YPdZn4 (R3m) by HSE06 => formation energy per atom -0.45 eV atom⁻¹